Calculated properties

Pd3TeS2 in R32 | hybrid DFT (HSE06) (remark: doubtful: the cell and its end members may not have kept one structure) | energy of mixing from PdTe and PdS in the P63/mmc structure 39.03 meV/atom